Computed values

Crystal	Space group	System	Functional	Remark	Energy relative to the anatase structure [meV/atom]
SiO2	Pnma, No. 62	-	MACE-MPA-0 (machine-learned potential)	-	-71.05
c-HfO2	-	-	r2SCAN	doubtful: it includes the strain energy of another functional's geometry	54.59
anatase TiO2	I41/amd	started as C2/c	LDA	-	0.000